Computed values

We ran LDA on r2SCAN+rVV10 geometries on an isolated TiO<sub>2</sub>(101) slab of 6 cation layers cleaved from bulk anatase (I41/amd) (2×1 cell, bare, 2 Nd and 1 V_O per 39 Å² cell with Nd substituted for Ti, dopants in the middle layers) (remark: not checked against measurements) and found that its solution energy (taking up hexagonal Nd2O3 and giving off rutile TiO2) is 0.962 eV per Nd and its magnitude of the doping-induced change in the vacuum-level step is 0.40 eV.